First-principles data

We ran WC on Ce2Pd2Pb (space group P4/mbm) and found that its calculated energy gap is 0.00 eV.
We ran PBEsol on a (101) film of Mg3RhAg2 (about 9 Å thick (on the ordered crystal's own axes), with Zn for the outermost Ag) and found that its calculated energy gap is 0.00 eV.
We ran PBEsol on a (001) slab of OV (space group P4/nmm, No. 129) (4.5 Å film) and found that its calculated energy gap is 0.00 eV.
When the (11-20) surface of Fe5Pt (space group R-3m) (5.8 Å film) is calculated with HSE06 (remark: not the ground state), the calculated energy gap is 0.00 eV.